First-principles data

r²SCAN run on Y2Al3Si2 (100) surface in C2/m, 9.9-Å-thick slab finished: D(E) averaged from about 0.2 eV below to about 0.2 eV above E_F = 0.560 states/eV per atom
r²SCAN run on LaYNiCu in F-43m finished: D(E) averaged from about 0.2 eV below to about 0.2 eV above E_F = 0.719 states/eV per atom, Fermi-surface average of v_F = 4.307 10⁵ m/s
PBEsol run on Mg2LaAu4Zn in R-3m, (11-20) surface, 11.3 Å film (remark: doubtful) finished: D(E) averaged from about 0.2 eV below to about 0.2 eV above E_F = 0.573 states/eV per atom
PBEsol run on Co3NiCu3 in R3m finished: D(E) averaged from about 0.2 eV below to about 0.2 eV above E_F = 0.886 states/eV per atom, spin polarization ratio near the Fermi energy = -62.04 %, largest on-site spin moment = 1.638 Bohr magnetons
r²SCAN run on Y3Ge2Si2 in C2/m finished: D(E) averaged from about 0.2 eV below to about 0.2 eV above E_F = 0.418 states/eV per atom
r2SCAN+rVV10 run on FeCoPtNi (100) surface in I-4m2, 7.3-Å-thick slab finished: D(E) averaged from about 0.2 eV below to about 0.2 eV above E_F = 0.785 states/eV per atom, spin polarization ratio near the Fermi energy = -65.13 %, largest on-site spin moment = 3.288 Bohr magnetons
HSE06 run on Sr2Ir in Fm-3m, (110) surface, 10.1 Å film finished: D(E) averaged from about 0.2 eV below to about 0.2 eV above E_F = 0.761 states/eV per atom
HSE06 run on Hf2NiP in P21/m, (010) surface, 3.6 Å film finished: D(E) averaged from about 0.2 eV below to about 0.2 eV above E_F = 0.768 states/eV per atom
HSE06 run on MgYScAl (110) surface in F-43m, 7.5-Å-thick slab finished: D(E) averaged from about 0.2 eV below to about 0.2 eV above E_F = 0.490 states/eV per atom
PBEsol run on Ag6Cu in R-3m finished: D(E) averaged from about 0.2 eV below to about 0.2 eV above E_F = 0.266 states/eV per atom
r2SCAN+SOC run on Ru5Ir (10-10) surface in P-62m, 8.1-Å-thick slab finished: D(E) averaged from about 0.2 eV below to about 0.2 eV above E_F = 1.393 states/eV per atom
WC run on Zr2RuPd in P4/mmm finished: D(E) averaged from about 0.2 eV below to about 0.2 eV above E_F = 0.839 states/eV per atom, Fermi-surface average of v_F = 4.164 10⁵ m/s
HSE06 run on Ti5Zn4Al (110) surface in P4/mmm, 7.9-Å-thick slab finished: D(E) averaged from about 0.2 eV below to about 0.2 eV above E_F = 0.401 states/eV per atom, spin polarization ratio near the Fermi energy = -0.98 %, largest on-site spin moment = 1.462 Bohr magnetons
BEEF-vdW run on LaFeSi2 (100) surface in Cmcm, 4.1-Å-thick slab finished: D(E) averaged from about 0.2 eV below to about 0.2 eV above E_F = 0.879 states/eV per atom
HSE06 run on HfZr2C3, slab model of the (10-10) surface, ~11 Å slab cut parallel to {211} of the cubic parent structure, with Ge occupying the outermost C sites finished: D(E) averaged from about 0.2 eV below to about 0.2 eV above E_F = 0.187 states/eV per atom
HISS run on Ir2BiO6 in P-31m, (11-20) surface, 7.9 Å film (remark: not the ground state) finished: D(E) averaged from about 0.2 eV below to about 0.2 eV above E_F = 0.151 states/eV per atom, spin polarization ratio near the Fermi energy = -100 %, largest on-site spin moment = 0.780 Bohr magnetons
HSE06 run on ZrCuSn in P-6m2 finished: D(E) averaged from about 0.2 eV below to about 0.2 eV above E_F = 0.357 states/eV per atom
LDA run on Al (001) surface in Fm-3m, 8.0-Å-thick slab finished: D(E) averaged from about 0.2 eV below to about 0.2 eV above E_F = 0.425 states/eV per atom
r2SCAN-L run on Hf2PdAu3 in P4mm finished: D(E) averaged from about 0.2 eV below to about 0.2 eV above E_F = 0.295 states/eV per atom
HSE12s run on PtAg5 (10-10) surface in P-62m, 17.0-Å-thick slab finished: D(E) averaged from about 0.2 eV below to about 0.2 eV above E_F = 0.233 states/eV per atom
PBEsol run on Y3Ag2Al in P-3m1 finished: D(E) averaged from about 0.2 eV below to about 0.2 eV above E_F = 0.768 states/eV per atom, Voigt–Reuss–Hill shear modulus = 27.75 GPa, VRH Young's modulus = 73.87 GPa, elastic stiffness c11 = 112.0 GPa, elastic stiffness c12 = 61.12 GPa, elastic stiffness c13 = 45.20 GPa
PBEsol run on Au4Cu4In (100) surface in I4/m, 12.1-Å-thick slab (remark: doubtful) finished: D(E) averaged from about 0.2 eV below to about 0.2 eV above E_F = 0.361 states/eV per atom
r²SCAN run on YHfSb, (100) film, about 8 Å thick (on the ordered crystal's own axes), with Lu for the outermost Y finished: D(E) averaged from about 0.2 eV below to about 0.2 eV above E_F = 0.968 states/eV per atom
vdW-DF3-opt2 run on Zr3C, (11-20) film, about 8 Å thick, with Ta for the outermost Zr finished: D(E) averaged from about 0.2 eV below to about 0.2 eV above E_F = 1.175 states/eV per atom